DFT results

optB88-vdW//rev-vdW-DF2 run on elementary step Rh(acac)3* → Rh(acac)2* + acac* on Rh(211) with 1.1 acac nm⁻² preadsorbed, 1.78 nm² cell, acac: acetylacetonate (remark: the same calculation in rev-vdW-DF2 missed its lab check on clean surfaces' barriers; DFT didn't follow the whole path; the clean surface's value is doubtful) finished: change in transition-state energy from the clean surface, with both energies relative to the gas = 0.32 eV
r2SCAN+rVV10 run on MgCp2 adsorbed on 4H-SiC(0001), with one H on each top Si atom, coverage 1.02 per nm², intact finished: Q_Bader(adsorbate), net = 0.01 e, ΔE_vac on adsorption = -0.11 eV
PBEsol (partly with r2SCAN force constants) + T-matrix run on BN (space group F-43m), Zr_B, charge-neutral, 1 unpaired spin (remark: not checked against measurements; leaves out scattering by the defect's spin or reorientation; from a small supercell, whose images affect the defect strongly; the force constants are rough; sensitive to a small gap between the defect's levels) finished: lowest phonon scattering resonance frequency (sharp or broad) from phase-shift analysis = 3.3 THz
PBEsol at r2SCAN's lattice run on CuAu-I ordered In0.5Ga0.5As, Si_In–Be_Ga pair, In and Ga in alternate (001) planes (the real alloy is mostly random), charge 0, C1 symmetry, local vibrational mode: the highest of 6 finished: harmonic vibrational frequency (64-site supercell, single k-point) = 471 cm^-1
HSE06 run on α-quartz SiO2, Na_i–B_Si pair, charge +1, spin 1/2, about C1 symmetry, nucleus: O with 1 B at 1.36 Å and 1 Si at 1.61 Å, 2.8 Å from the atom with the most spin (remark: not fully relaxed) finished: a_iso(¹⁷O) = -2.69 MHz, anisotropic ¹⁷O hyperfine coupling constant b (A∥ = a + 2b) = -3.39 MHz, CQ(¹⁷O) = -6.28 MHz, asymmetry parameter of the electric-field-gradient (EFG) tensor = 0.58, spin density integrated over the atom's Voronoi cell = 0.017 electrons, p-orbital spin population in the atom's PAW sphere = 0.015 electrons
RPBE-D3//r2SCAN+rVV10 run on acetylacetone (enol) adsorbed on bare Ge(111), with adatoms and rest atoms (2×2), molecular adsorption, coverage 0.60 nm⁻² (remark: the same calculation in r2SCAN+rVV10 missed its lab check) finished: adsorbate binding energy Eb (more negative = stronger binding) = -0.20 eV
PBE0-D3(BJ)/SMD//B3LYP-D4 run on SiF3–NHSi(CH3)3 + H2O (aqueous Si–N cleavage, SiCN cluster model), 3 additional explicit water molecules, pure water, associative mechanism (remark: this method missed its lab check; the change with temperature is unreliable; rough, as its top isn't a saddle; ωB97M-V's Si-N barriers are far below those from measured etch rates) finished: per-bond log10 TST rate (rate in s⁻¹) in water alone at T = 80 °C = 7.0, per-bond log10 TST rate (rate in s⁻¹) in water alone at T = 160 °C = 6.6
r2SCAN with HSE06 band edges run on zinc blende BP, Pd_i (remark: a lower state may be missing; a further charge may be stable) finished: highest thermodynamically stable charge state = 1 e, minimum stable charge q_min = 0.00 e
r2SCAN-D4/SMD//B3LYP-D4 run on H3PO4-mediated Si–N bond cleavage in the Si(NH2)2(OH)-NHSiH3 cluster model of SiN_x in water, microsolvated with 1 extra H2O, 1 mol·L⁻¹ etchant, associative (via adduct) (remark: this method missed its lab check; probably overstates the barrier, as another protonated group would leave first; ωB97M-V's Si-N barriers are far below those from measured etch rates) finished: Gibbs energy of activation at 25 °C taken as the largest increase from the reactants or any preceding minimum = 32.9 kJ/mol, log10 of the Eyring rate constant per bond (s⁻¹) at 25 °C and 1 M etchant = 7.0
r2SCAN+rVV10 run on freestanding HfO2 membrane with (110) faces and 6 cation layers, derived from the tetragonal P42/nmc polymorph, hkl in the 3.6 × 3.6 × 5.2 Å cell setting, 1 NH3/26 Å² adsorbed on each face (remark: not checked against measurements; it may have no barrier to the lower form; the bare film was held to its symmetry; only metastable) finished: integral adsorption energy per NH3, starting from the uncovered film (negative for exothermic uptake) = -1.419 eV
r²SCAN run on amorphous phase of In-Ga-Zn-O with 2:1:2 cation stoichiometry, Ga atom (bonded to 5 O; 3.12 Å from the defect) at an O vacancy with one H 3.5 Å away (charge -1; as H on metal; the missing O was bonded to 2 In and 1 Zn; the metals nearest to the vacant site are In at 1.6 Å, Zn at 1.7 Å, Zn at 1.8 Å, In at 3.6 Å and Zn at 4.0 Å) (remark: not checked against measurements; a learned potential made the glass; metals trap two of the electrons, and in HSE06 such forms are almost never as stable as charge +1; without the cell's charged background, about 0.2 eV higher per unit of positive charge; with the core hole its sign may differ) finished: initial-state contribution to the Ga 1s binding energy shift from the average over Ga atoms in the defect-free film = 0.26 eV, initial-state Ga 1s core-level binding energy shift relative to the same atom in the defect-free structure = 0.12 eV
r²SCAN run on amorphous phase of In-Ga-Zn-O with 3:2:1 cation stoichiometry, O atom (bonded to 1 In and 2 Ga; 3.35 Å from the defect) at an O vacancy holding one H (charge -1; as H on metal; the missing O was bonded to 1 In, 1 Ga and 1 Zn; nearest metals Zn at 1.9 Å, Ga at 1.9 Å, In at 2.2 Å, Ga at 3.2 Å and In at 3.7 Å) (remark: such values missed their lab check; a learned potential made the glass; metals trap two of the electrons, and in HSE06 such forms are almost never as stable as charge +1) finished: ¹⁷O NMR quadrupolar coupling parameter C_Q = 5.23 MHz, EFG tensor asymmetry = 0.51